Simulation summary

YGeSbO6 [P312] by a learned potential, Reuss's bound at 300 K, on a structure that the potential relaxed and DFT didn't → Reuss bulk modulus at 300 K from a machine-learning interatomic potential 164.9 GPa
Fe4V2Li5C2F5 [P4/nmm] by a learned potential, Reuss's bound at 300 K, on a structure that the potential relaxed and DFT didn't → Reuss bulk modulus at 300 K from a machine-learning interatomic potential 111.3 GPa